Simulation summary

r²SCAN gives RbBaLuTeO6 (F-43m) a density of 7.23 g/cm³, an energy above competing phases of -35 meV/atom and a cohesive energy of 5.14 eV/atom.

r²SCAN gives VPd2 intermetallic (Immm) a density of 10.12 g/cm³, an energy above competing phases of -48 meV/atom, a cohesive energy of 4.60 eV/atom and a states at Fermi level of 0.63 per eV per atom.

r2SCAN+U gives Zn5CoMo12Si3O48 (I-4) a density of 1.13 g/cm³ and an energy above competing phases of 128 meV/atom.

r2SCAN+rVV10 gives GeS4 (P21) a density of 2.50 g/cm³, an energy above competing phases of 14 meV/atom and a cohesive energy of 3.50 eV/atom.

r²SCAN predicts that MnFe4N5 (R3m) has a density of 5.32 g/cm³, an energy above competing phases of 35 meV/atom, a cohesive energy of 4.79 eV/atom and a states at Fermi level of 0.22 per eV per atom.

r2SCAN+U predicts that CuFeCrO3 (P-1) has a density of 5.90 g/cm³, an energy above competing phases of 77 meV/atom and a states at Fermi level of 0.14 per eV per atom.

r²SCAN predicts that half-Heusler LaPtBi (F-43m) has a density of 10.80 g/cm³, an energy above competing phases of -72 meV/atom, a cohesive energy of 5.13 eV/atom and a states at Fermi level of 0.01 per eV per atom.

r²SCAN predicts that Ac2Pd2O5 (actinium palladium oxide) (Ima2) has a density of 9.11 g/cm³ and a cohesive energy of 5.40 eV/atom.

r²SCAN gives YRhTiO5 (yttrium rhodium titanium oxide) (Pbam) a density of 5.70 g/cm³, an energy above competing phases of 14 meV/atom and a cohesive energy of 6.33 eV/atom.

r²SCAN gives Zr2GeO2 (Pmmn) a density of 6.58 g/cm³, an energy above competing phases of 152 meV/atom, a cohesive energy of 6.63 eV/atom and a states at Fermi level of 0.12 per eV per atom.

r2SCAN+U+rVV10 gives FePdSbO5 (P2/m) a density of 6.65 g/cm³ and an energy above competing phases of 40 meV/atom.

r2SCAN+rVV10 gives Sr2PtPI (R3m) a density of 6.29 g/cm³, an energy above competing phases of 23 meV/atom, a cohesive energy of 4.46 eV/atom and a states at Fermi level of 0.21 per eV per atom.

r2SCAN+U gives Fe2RuO6 (iron ruthenium oxide) (P42/mnm) a density of 5.47 g/cm³, an energy above competing phases of 38 meV/atom and a states at Fermi level of 0.20 per eV per atom.

r2SCAN+rVV10 predicts that TiRu2P3 (titanium ruthenium phosphide) (Pnma) has a density of 6.75 g/cm³, an energy above competing phases of 98 meV/atom, a cohesive energy of 5.64 eV/atom and a states at Fermi level of 0.29 per eV per atom.

GGA-PBEsol predicts that YMn2AlC (yttrium manganese aluminum carbide) (Cmcm) has a density of 5.67 g/cm³, an energy above competing phases of 140 meV/atom and a states at Fermi level of 0.72 per eV per atom.

r²SCAN gives K2NiF4-type Sr2RuO4 a density of 5.88 g/cm³, an energy above competing phases of -11 meV/atom, a cohesive energy of 5.39 eV/atom and a states at Fermi level of 0.22 per eV per atom. In experiments on it, the density is 5.911 g/cm³ (K2NiF4 type).

r²SCAN gives Ta4Fe3Co3Si2 (tantalum iron cobalt silicide) (P-6m2) a density of 12.12 g/cm³, a cohesive energy of 6.16 eV/atom and a states at Fermi level of 0.691 per eV per atom.

r²SCAN predicts that Ru4B (Pbcm) has a density of 11.34 g/cm³, an energy above competing phases of 138 meV/atom, a cohesive energy of 6.28 eV/atom and a states at Fermi level of 0.95 per eV per atom.

r²SCAN predicts that La2PtO5 (lanthanum platinum oxide) (C2/m) has a density of 8.03 g/cm³, an energy above competing phases of 22 meV/atom and a cohesive energy of 6.07 eV/atom.

r²SCAN gives Ru3Pd intermetallic (Pm-3m) a density of 12.32 g/cm³, an energy above competing phases of 259 meV/atom, a cohesive energy of 5.49 eV/atom and a states at Fermi level of 1.21 per eV per atom.

r2SCAN+D4 gives hexagonal Ge2Sb2Te5 (P-3m1) a density of 6.17 g/cm³, an energy above competing phases of 30 meV/atom and a states at Fermi level of 0.05 per eV per atom. Experimentally, it has a density of 6.35 g/cm³ (trigonal, single crystal, X-ray density).

r²SCAN predicts that HfNbNi2 intermetallic (P4/nmm) has a density of 10.68 g/cm³, an energy above competing phases of 182 meV/atom, a cohesive energy of 5.72 eV/atom and a states at Fermi level of 0.65 per eV per atom.

r²SCAN gives NiCoS4 (nickel cobalt sulfide) (P21/c) a density of 4.63 g/cm³, an energy above competing phases of 7 meV/atom, a cohesive energy of 3.97 eV/atom and a states at Fermi level of 0.16 per eV per atom.

r²SCAN predicts that GeIr2O6 (Pnma) (no spin) has a density of 9.74 g/cm³, a cohesive energy of 5.01 eV/atom and a states at Fermi level of 0.246 per eV per atom.